Q: What does r2SCAN give for SmAuAs2 (Cmce)?
A: The E_form is -0.87 eV per atom.

Task: estimate the r2SCAN result for Ta6NiAu (Pm-3).
Answer: shear modulus 91.6 GPa, modulus of elasticity 241 GPa, Poisson's coefficient ν 0.31, crystal density 16.4 g/cm^3, B 214 GPa and universal anisotropy index A^U 0.99

Q: What does r2SCAN+rVV10 give for UO2(O2)·4H2O (C2/c)?
A: The calculated direct gap Eg,dir with spin-orbit coupling included is 2.36 eV.

Q: What does r2SCAN+rVV10 give for Ag2PdAuCl8 (P-1)?
A: The on-site magnetic moment m_Ag is 0.17 Bohr magnetons and the on-site magnetic moment m_Pd is 0.14 Bohr magnetons.

Q: What does r2SCAN give for La2Cu4Ga3Ge (P-4m2)?
A: The dNN(Cu–Ga) is 2.47 Å, the dNN(Cu–Ge) is 2.49 Å and the dNN(La–Cu) is 3.27 Å.

Q: What does HSE06 give for C24H26N4O14Zn (P-1)?
A: The calculated lowest direct bandgap is 3.00 eV and the calculated band gap with SOC is 2.99 eV.

Q: What does r2SCAN give for Ni2PtS4 (Imma)?
A: The incompressibility is 102 GPa.

Task: estimate the r2SCAN result for Mg2Pd6Ag (P42/mnm).
Answer: unscreened Drude plasma frequency ħω_p 3.91 eV, minimum unscreened ħω_p over polarizations 2.87 eV, −Re(ε)/Im(ε) at a wavelength of 633 nm 0.42, αs (opaque sample) 36 %, fraction of daylight transmitted by a 10-nm-thick film 28 % and spectral width of the hyperbolic regime 0.00 eV